DFT results

Compound; Method; Remark; Result
abstraction ScCl3(g) + SiCl3(g) → ScCl2(g) + SiCl4(g); PW6B95-D3(BJ)//ωB97X-D3(BJ); the same calculation in ωB97M-V missed its lab check on transition metals' reaction enthalpies; reaction enthalpy at 298 K 46.2 kJ/mol
the gas-phase reaction IrF5 + NH3 → IrF4(NH2) + HF; PBE0-D3(BJ); "not checked against measurements; a ground state's spin is unsure"; "reaction enthalpy at 298 K -127.2 kJ/mol; reaction entropy at 298 K and 1 bar -28 J/(mol K)"